[r²SCAN] LuGa2AlO6 (R3), on the lattice of ScGa2AlO6: hole mass (harmonic mean over directions) = 2.094 m_e
[PBEsol] ScIn2GaO6 (R3, no. 146), ε_[1-100] = +2%, uniaxial (remark: doubtful): hole mass (harmonic mean over directions) = 1.948 m_e